LiSb₅S₈ in P1̄ by HSE06 → computed band gap 1.81 eV
TbPdP in P63/mmc by PBEsol, Reuss's bound at 300 K → Reuss bulk modulus at 300 K by PBEsol 117 GPa
rutile titanium dioxide by HSE06 → net magnetic moment 0.00 μB/atom
Lu₂SnC in P6₃/mmc by r2SCAN, for the best-conducting or the mean polarisation (remark: above a zero of ε1 at 1.06 eV that is too damped to count) → energy of the lowest plasmon for the best-conducting or the mean polarisation 15.43 eV
KW₂O₆ in Fm3̄m by r2SCAN, for the best-conducting or the mean polarisation → energy of the lowest plasmon for the best-conducting or the mean polarisation 1.98 eV
Fe₃Si (triiron silicide) in Pm3̄m by r²SCAN → volume that the moments add 12.86 %, magnetic deformation 2.42 %
RePdAl₂ in Fm3̄m by r²SCAN → net magnetic moment 0.00 μB/atom
Be2VO3F3 in C2 by r²SCAN → density 2.23 g/cm³, energy above competing phases 21 meV/atom, cohesive energy 5.63 eV/atom
LiZr₂S₄ in Fd3̄m by a learned potential, Reuss's bound at 300 K, on a structure that the potential relaxed and DFT didn't → Reuss bulk modulus at 300 K by a learned potential 63 GPa
Ca₃Ga₂Ge in Cmcm by r2SCAN+rVV10 → net magnetic moment 0.00 μB/atom
Sc₃CS₂ in P3̄m1 by phonons alone in r2SCAN, at 300 K → mean free path of electrons at 300 K in r2SCAN 8.0 nm
Li₂EuGeS₄ in I4̄2m by time-dependent r2SCAN → main peak of electron energy loss by TDDFT 17.7 eV
AgAlTe2 in I-42d by r2SCAN+rVV10 → net magnetic moment 0.00 μB/atom
PbSnO₃ (lead metastannate) in R3c by PBEsol → density 9.12 g/cm³; vs experiment: PbSnO3 (phase not stated): density 8.1 g/cm³
arsenopyrite-type rhodium diphosphide in P2₁/c by r²SCAN → ratio of the lattice thermal conductivity in r2SCAN at 300 K in the best direction to that in the worst 1.2, lattice thermal conductivity in r2SCAN at 300 K in the worst direction 39.26 W/(m K), mean width of the phonons, as a share of their frequency, in r2SCAN at 300 K 0.3 %, lattice thermal conductivity in its best direction at 300 K by the Boltzmann equation in r2SCAN 46.22 W/(m K), free path beyond which half of the heat is carried at 300 K by the Boltzmann equation in r2SCAN 157.3 nm, mean lattice thermal conductivity with one isotope of each element at 300 K by the Boltzmann equation in r2SCAN 43.48 W/(m K)
BePdS₂ in P4̄m2 by HSE06 → computed least direct gap 1.92 eV